First-principles data

a-InGaZnO$_{4}$ (cooling rate 3 K/ps), O atom (bonded to 3 Ga; 2.52 Å from the defect) at an O vacancy holding one H (charge +1; as H on metal; the missing O was bonded to 2 Ga and 1 Zn; nearest metals Ga at 1.8 Å, Ga at 2.0 Å, Zn at 2.7 Å, Zn at 2.9 Å and Zn at 3.2 Å) | DFT (r2SCAN) (remark: not checked against measurements; a learned potential made the glass; without the cell's charged background, about 0.2 eV higher per unit of positive charge; with the core hole its sign may differ) | initial-state ΔBE(O 1s) vs. the O mean in the defect-free film: 0.26 eV | defect-induced initial-state shift in the O 1s binding energy of the same atom: -0.09 eV
the gas-phase dissociative electron attachment e⁻ + WCl5(C2H4) → WCl5⁻ + C2H4 | r2SCAN-D4//ωB97X-D3(BJ) (remark: not checked against measurements) | 0 K thermochemical threshold energy: -2.78 eV
Cl-covered Ge(111), reaction H2(g) + Cl* → H* + HCl(g) (exchange with a surface group; the two bonds swap partners) at a surface Ge atom, 1.25 nm² cell | r2SCAN+rVV10 (remark: not checked against measurements) | activation barrier from the adsorbed state: 2.04 eV | E$_{TS}$ relative to separated reactants: 2.01 eV | E$_{a}$,rev (from adsorbed products): 1.66 eV
zincblende GaP (F$\bar{4}$3m, no. 216), interstitial Cu atom, chemical potentials referenced to the elemental phases | hybrid DFT (HSE06) (remark: a lower state may be missing; not checked against measurements) | defect formation energy E^f for a mid-gap Fermi level: 1.56 eV | most stable charge state with the Fermi level at midgap: 1 e | formation energy in the +1 charge state with the Fermi level at the valence band maximum: 0.43 eV | formation energy in the 0 charge state with the Fermi level at the valence band maximum: 2.54 eV
polar orthorhombic (Pca21) ZrO$_{2}$ with B on 12.5% of the cation sites and compensating vacancies on 3.12% of the O sites, zero pressure, single Zr$_{28}$B$_{4}$O$_{62}$ SQS realization, uniform (no nucleation or domain walls) switching via Pbcm with through-plane O displacement past the cations | r2SCAN+rVV10 (remark: this method missed its lab check; the polar phase is strongly distorted; real films switch at far lower fields) | E$_{c}$,int from the path's maximum slope, forward direction: 42.0 MV/cm | intrinsic coercive field from the maximum slope of the switching path, backward: 45.8 MV/cm
isolated system of one neutral lithium atom and one neutral thallium atom, lowest state found, head-on (180° c.m. scattering), c.m. energies | scalar-relativistic PBE0 (remark: not checked against measurements; lacks spin-orbit coupling, which matters here) | r$_{min}$(E = 1 eV): 1.928 angstrom | r$_{min}$(E = 3 eV): 1.680 angstrom | r$_{min}$(E = 10 eV): 1.360 angstrom | r$_{min}$(E = 30 eV): 1.073 angstrom | r$_{min}$(E = 100 eV): 0.790 angstrom
Ti(HF)NF$_{3}$ on the N/Ti-terminated (100) surface of TiN | optB88-vdW//rev-vdW-DF2 (remark: the same calculation in rev-vdW-DF2 missed its lab check; some starts fell apart, so it may be short-lived) | ΔE$_{f}$ [Ti(s), HF(g), NH$_{3}$(g), H$_{2}$(g) reference]: -7.93 eV
Ti-alloyed polar Pca2₁ HfO$_{2}$ with Ti on 6.25% of cation sites, (111) film, -1% biaxial strain, Hf$_{30}$Ti$_{2}$O$_{64}$ SQS cell, homogeneous polarization switching via the tetragonal phase | DFT-PBEsol (remark: the same calculation in r2SCAN+rVV10 missed its lab check; the tetragonal structure is distorted; real films switch at far lower fields) | E$_{c}$,int from the path's maximum slope, forward direction: 15.2 MV/cm | intrinsic coercive field from the maximum slope of the switching path, backward: 14.6 MV/cm
the Σ65 (810)[001] symmetric tilt grain boundary in fcc Cu | DFT-PBEsol (remark: not checked against measurements; a lower structure may exist; may depend on the cell's size) | separation energy: 3.03 J m-2
hydroxylated MgO(111), with 13.1 bridging OH per nm², 0.92 nm² supercell | HSE06//r2SCAN+rVV10 | HOMO level of the slab's upper half relative to vacuum: -4.51 eV | LUMO level of the upper half of the slab relative to vacuum: -0.66 eV
unsaturated Si bond on an Si atom bonded to one Ge, one O and one Si near the interface of HfO$_{2}$/SiO$_{2}$ on Si$_{0.75}$Ge$_{0.25}$(001) with the in-plane lattice constant of Si, 0.6 Å into the Si0.75Ge0.25 from interface 1, the upper (001) face of Si0.75Ge0.25 against SiO2, total charge 0, reaction: Si• + HCl → Si-Cl + H | DFT (r2SCAN) (remark: one path at one site in one model; the molecule starts bonded to another atom; the released atom ends up bonded, not free; an end point may not be fully relaxed; the products have a lower arrangement; only H's modes are counted, with one too many at the saddle; not checked against measurements) | zero-point energy correction to the forward activation energy, with hydrogen: -0.043 eV | ZPE correction to the forward barrier (D): -0.031 eV | ZPE correction to the reverse activation energy (H): -0.006 eV | ZPE correction to the reverse activation energy (D): -0.004 eV | ZPE(final state) − ZPE(initial state), H isotope: -0.037 eV | ΔE$_{ZPE}$ (reaction, D): -0.026 eV
wurtzite-type Al$_{0.75}$Sc$_{0.25}$N with indium substituted on 12.5% of the cation sites, no applied stress, one SQS realization with cell contents Al$_{30}$Sc$_{12}$In$_{6}$N$_{48}$ | hybrid DFT (HSE06) (remark: this method missed its lab check) | calculated bandgap (counting any defect levels): 4.19 eV
an antiparallel bilayer of PtSe2 on HfSe2 sliding from AbC AcB to AbC BaC stacking, sites lettered from the bottom, anions in capitals, strained to a common lattice | rev-vdW-DF2 (remark: not checked against measurements; sensitive to the choice of valence shells) | interlayer binding energy (in AbC AcB stacking): 19.82 meV/Å² | sliding barrier (out of AbC AcB stacking): 25.49 meV per unit cell | sliding barrier per area (out of AbC AcB stacking): 2.123 meV/Å² | sliding barrier (out of AbC BaC stacking): 8.80 meV per unit cell | peak interlayer shear stress (out of AbC AcB stacking): 423 MPa
reaction MoOF(g) + e⁻ → MoO⁺(g) + F(g) + 2e⁻ | r2SCAN-D4//ωB97X-D3(BJ) (remark: not checked against measurements; a ground state's spin is unsure) | 0 K thermochemical threshold energy: 13.67 eV
4H-CSi, vacant Si site, 4H polytype, charge -3, spin 1/2, on the quasi-cubic site of Si, about Cs symmetry, nucleus: C with 3 Si at 1.78 to 1.79 Å, 3.39 Å from the atom with the most spin | PBEsol on HSE06 geometries (remark: a mean over unlike nuclei or directions) | local spin population from Voronoi analysis: 0.009 electrons
orthorhombic (oIII, Pca2_1) HfO$_{2}$ with 3.12% of its oxygen sites left vacant without charge compensation, crossing pathway (O through the cation planes, via Pbcm), uniform ferroelectric switching in a Hf$_{32}$O$_{62}$ supercell at zero stress | DFT (LDA) (remark: the same calculation in r2SCAN+rVV10 missed its lab check; real films switch at far lower fields) | E$_{c}$,int from the path's maximum slope, forward direction: 16.0 MV/cm | intrinsic coercive field from the maximum slope of the switching path, backward: 16.1 MV/cm
gas-phase dissociative electron attachment e⁻ + AlHPh → AlH + Ph⁻ | B2GP-PLYP-D3(BJ)//ωB97X-D3(BJ) (remark: not checked against measurements) | 0 K thermochemical threshold energy: 1.45 eV
the gas-phase dissociative ionization e⁻ + IrCp(CO)(N2) → IrCp(CO)⁺ + N2 + 2 e⁻ | ωB97M-V//ωB97X-D3(BJ) (remark: not checked against measurements) | 0 K thermochemical threshold energy: 8.15 eV
O$_{2}$_ads → 2 O_ads on Ru(0001) (C$_{2}$H$_{5}$ precoverage = 5.9 nm⁻²), supercell area of 1.02 nm² | optB88-vdW//rev-vdW-DF2 (remark: the same calculation in rev-vdW-DF2 missed its lab check on clean surfaces' barriers; no saddle was found on the path) | proposed-path peak energy vs. separately adsorbed products: 3.82 eV
the reaction TaCp(CO)4* + H* → Ta(CO)4* + CpH* on Si-terminated TaSi2(10-12) | RPBE//rev-vdW-DF2 (remark: this method puts whole depositions too far uphill; the surface itself rearranges) | energy of reaction with all species adsorbed separately: -0.98 eV
β-Si3N4(0001) with 6.0 NH2 and 6.0 NH per nm², Al atom (in AlClH2N; bonded to N and Cl, and to 3 N of the surface) of the adsorbed product of the step N-AlMeCl* + NH3 → N-AlCl(NH2)* + CH4 (earlier: AlMe2Cl monomer binds at N-H and loses Me as CH4), coverage 0.67 per nm² | r2SCAN on r2SCAN+rVV10 geometries (remark: the product may have lower forms) | initial-state Bader charge of Al (no core hole): 2.43 e | Bader charge on core-ionised Al, counting the hole's positive charge: 2.68 e | extra electrons in the adsorbate's Bader volumes with the core hole relative to the ground state (overestimate of charge transfer): 0.47
anatase-type TiO$_{2}$ containing 1 oxygen vacancy and 1 Ti-site Ca for every 8 formula units, configuration: lowest energy found, stress: zero, space group: Cm, axes: ideal anatase with a ≤ b | DFT (LDA) (remark: the same calculation in r2SCAN+rVV10 missed its lab check; the anatase cell is probably only metastable; the cell is polar, so this may be a frozen ferroelectric's response) | frequency of the a-polarised soft phonon: 148 1/cm | soft-mode frequency along the b axis: 140 1/cm | ω$_{soft}$ (E ∥ c): 365 1/cm | soft-mode fraction of the ionic dielectric constant along a: 0.28 | soft-mode share of the b-axis lattice permittivity: 0.23 | soft-mode fraction of the ionic dielectric constant along c: 0.31
gas-phase dissociation Ir(hfac)(CO)2 → Ir(CO)2 + hfac, hfac: hexafluoroacetylacetonato | r2SCAN-D4//ωB97X-D3(BJ) (remark: not checked against measurements) | ΔE$_{diss}$(0 K): 4.86 eV
HF$_{2}$⁻ attack on a SiH$_{2}$(GeH$_{3}$)-GeH$_{3}$ cluster representing SiGe with Si–Ge bond rupture in aqueous medium, with 3 extra explicit water molecules and 1 M etchant, via an associative route | PBE0-D3(BJ)/SMD//B3LYP-D4 (remark: this method missed its lab check; no saddle was found, so a constrained structure stands in for it) | G(TS2) − G(separated reactants) for the Si–Ge bond-breaking step at 25 °C: 87.0 kJ/mol
chlorinated m-HfO$_{2}$($\bar{1}$11), Cl areal density 9.2 × 10¹⁴ cm⁻², top Hf atom (originally bonded to 4 O and 3 Cl) carrying 2 CH3 (the surface has 2 Cl fewer), 1.31 nm² supercell | r2SCAN+rVV10 (remark: includes the strain of a crowded layer) | Bader net atomic charge (NAC) of Hf: 2.36 e | sum of the Bader charges of the ligands: -0.99 e | displacement of the Hf atom toward the vacuum: 2.90 angstrom | smallest bond length linking the hafnium atom to the surface: 2.41 angstrom | N$_{b}$(Hf–surface), remaining: 4
reaction CpH* → (Cp)* + H* on Al-terminated θ-CuAl2(001) | harmonic transition-state theory on RPBE//rev-vdW-DF2 | log10(k$_{f}$/s⁻¹) at 200 °C: 4.1 | log10(k$_{f}$/s⁻¹) at 300 °C: 5.7 | log10(k$_{f}$/s⁻¹) at 400 °C: 6.9 | log10(k$_{rev}$/s⁻¹) at 300 °C, per site at unit coverages: 6.0 | log10 of the reactive uptake coefficient per gas-surface collision at T = 300 °C: -7.2
silicon atom replacing selenium in a free-standing 2H-WSe$_{2}$ monolayer | dielectric-dependent range-separated hybrid r2SCAN (remark: such values missed their lab check) | acceptor level (0/−1) above E$_{v}$: 1.25 eV | acceptor level (0/−1) below E$_{c}$: 1.32 eV | vacuum-referenced (0/-1) charge transition level: -4.51 eV | double acceptor level (−1/−2) above E$_{v}$: 2.71 eV | double acceptor level (−1/−2) below E$_{c}$: -0.14 eV | vacuum-referenced (-1/-2) charge transition level: -3.05 eV
reaction BC* → B* + C* on Ni-terminated δ-Ni2Si(100) (axes b < a < c) | RPBE//rev-vdW-DF2 | intrinsic activation energy of the surface step, from the adsorbed reactant: 1.06 eV
the gas-phase dissociative electron attachment e⁻ + SiBr(OMe)2 → SiBr(OMe)⁻ + OCH3 | B2GP-PLYP-D3(BJ)//ωB97X-D3(BJ) (remark: not checked against measurements) | 0 K thermochemical threshold energy: 2.37 eV
the gas-phase dissociative ionization e⁻ + OsF → Os⁺ + F + 2 e⁻ | r2SCAN-D4//ωB97X-D3(BJ) (remark: not checked against measurements; includes a large, rough spin-orbit shift) | 0 K thermochemical threshold energy: 13.04 eV
borophosphosilicate glass (BPSG) with 3 B and 2 P atoms per 14 Si atoms (Si$_{28}$B$_{6}$P$_{4}$O$_{75}$ cell), reaction P=O + H2O → P(OH)-OH of one molecule with one P=O bond, attack on P with 4 O ligands, at one double bond of length 1.46 Å selected for a low TS, its O attached to 1 P | transition-state theory on r2SCAN+rVV10 (remark: not checked against measurements; the glass is a bond-switching model; other bonds change too; may be several orders of magnitude too high; a higher saddle may lie on the way; no tunnelling or back reaction) | log10(k/s⁻¹) at 25 °C, with the molecule already next to the bond: 4.6 | reaction rate per bond at 25 °C in equilibrium with a gas reservoir at 1 bar (log10 of the value in s⁻¹): -1.2
AlN(0001) with NH$_{3}$ adsorbed on a quarter of the first-layer Al atoms and NH$_{2}$ on all the others, surface N atom (bonded to 3 H and Al; donating an H bond to F, donating 3 H bonds to N; level with the adsorbate-free surface's top heavy atom) beside reacted XeF2 (split into Xe (with no bond to the surface), F (with no bond to the surface) and F (on Al)), adsorption density 1.00 nm⁻² | r2SCAN ΔSCF on r2SCAN+rVV10 geometries (remark: its lab check passed, but had no case like this; the slab has an unscreened polarization field; the slab's own field lowers the top's lines by roughly 0.55 eV against the substrate's; other products may be lower) | N 1s binding energy (referenced to the vacuum level of the adsorbate-free surface, calibrated to one measured line): 402.60 eV | XPS chemical shift of N 1s from the substrate component: 1.90 eV | N 1s core-level shift excluding final-state screening, relative to the same line of the substrate: 0.74 eV